Simulation summary

formula; case; theory; remark; reaction energy per molecule (from the uncoated surface and the gas, negative if favourable) [eV]; work function of the uncoated surface [eV]
unmodified NiAl (110) surface; ordered monolayer of the thiol C7H8S (R-SH → RS* + ½ H2, R = benzyl), 3.46 × 10¹⁴ molecules/cm², 2 per cell; BEEF-vdW on rev-vdW-DF2 geometries; not checked against measurements; -1.22; 4.89